First-principles data

Task: estimate the r2SCAN meta-GGA result for neutral V_Co in CaCo₄P₂ in P4₂/mnm (28-atom cell) (remark: doubtful).
Answer: mean radial displacement of the defect's first coordination shell (positive outward) -0.002 Å and max. displacement of host atoms 0.123 Å

Q: What does DFT-LDA give for the (100) surface of LaCu2P2 in P4/nmm (8.4 Å film)?
A: The work function is 4.25 eV.

Task: estimate the DFT-LDA result for the (010) surface plane of WAlO₄ in Cmmm (10.0 Å film) (remark: doubtful: it includes the strain energy of another functional's geometry).
Answer: E_surf 1.28 J/m^2

Task: estimate the r2SCAN+SOC result for Zr₅MoRh₄ in P4/mmm.
Answer: electronic DOS in a window of about ±0.2 eV centered on the Fermi energy 0.769 states/eV per atom

Task: estimate the DFT-LDA result for the (11-20) surface of Ba2PtAl2 in R-3m (6.4 Å film).
Answer: electronic DOS in a window of about ±0.2 eV centered on the Fermi energy 0.838 states/eV per atom

Q: What does vdW-DF-cx give for LiCr2IO6 in R3?
A: The maximum spin magnetic moment on a single atom is 2.682 μ_B.

Task: estimate the DFT-LDA result for the (112̄0) surface plane of Al₂BPAs₂ in P3m1 (9.4 Å film).
Answer: ionization potential (IP) 5.14 eV

Task: estimate the WC result for the (100) surface plane of Ta₂NbWRu₂ in Cmmm (4.4 Å film).
Answer: work function 4.13 eV

Task: estimate the DFT (PBEsol) result for a film, in (001) orientation, of Ir₂O₂F₃ (about 11 Å thick (on the ordered crystal's own axes), with Br for the outermost F).
Answer: work function 5.95 eV

Q: What does HSE06 hybrid DFT give for the (10-10) surface of Ni2Cu7 in P-31m (7.5 Å film)?
A: The calculated bandgap is 0.00 eV.

Q: What does SCAN+rVV10 give for GeTe2 in P41212 (remark: doubtful: it includes the strain energy of another functional's geometry)?
A: The E_f is 0.08 eV per atom.

Task: estimate the HSE06 hybrid DFT result for Ni_Fe in L12 Fe₃Pt in Pm3̄m (1 in 24) (remark: doubtful).
Answer: total spin magnetic moment of the cell 76.18 μ_B